Simulation summary

Mg5VO6 (C2/m) by HSE -> calculated E_g 3.3 eV